Ga4AlAs5 (space group I-4), neutral Al-on-As antisite (next to 1 Al and 3 Ga), 30-atom cell, from the pure elements by WC (remark: doubtful: it includes the strain energy of another functional's geometry) => E_f 2.77 eV
Si4Ge3Sn (space group Cm), neutral Ge-on-Sn antisite, 32-atom cell, from the pure elements by PBE (remark: doubtful: it includes the strain energy of another functional's geometry) => E_f -0.62 eV
Ta2CuAl (space group Pmmm), neutral Ta-on-Cu antisite, 32-atom cell, from the pure elements by MACE-MPA-0 (machine-learned potential) => E_f 0.40 eV
ordered In0.5Ga0.5S (space group R3m), neutral sulfur vacancy (next to 3 Ga), supercell size: 28 atoms, reference: pure elements by PBE+D3(BJ) => E_f 3.24 eV
Ge5Si (space group P3m1), neutral silicon vacancy, 24-atom cell, Ge-rich growth conditions by AM05 (remark: doubtful) => E_f 2.16 eV
AgCrTe2 (space group R3m), neutral carbon interstitial, supercell size: 28 atoms, reference: pure elements by PBE => E_f 2.86 eV
Ca2Al3As3 (space group P4mm), neutral aluminum vacancy (10-fold site), supercell size: 32 atoms, reference: pure elements by r²SCAN => E_f 0.17 eV
Sn2S2SeTe (space group P3m1), neutral tellurium vacancy, supercell size: 24 atoms, reference: pure elements by r2SCAN+D3(BJ) (remark: doubtful: it includes the strain energy of another functional's geometry) => E_f 0.82 eV
nitratine (sodium nitrate) (space group R-3c), neutral nitrogen self-interstitial, supercell size: 30 atoms, reference: pure elements by PET-OMat-S (machine-learned potential) => E_f 2.12 eV
Fe12Pt3Pd (space group I4/mmm), neutral iron vacancy (next to 8 Fe and 4 Pt), supercell size: 32 atoms, reference: pure elements by PBEsol => E_f 1.60 eV
PbSiGe2 (space group P3m1), neutral lead vacancy (next to 4 Ge), supercell size: 32 atoms, reference: pure elements by PET-OMat-S (machine-learned potential) => E_f 0.75 eV
LaYSi (space group I4/mmm), neutral silicon self-interstitial, supercell size: 30 atoms, reference: pure elements by PET-MAD-S 1.6 (machine-learned potential) => E_f 0.08 eV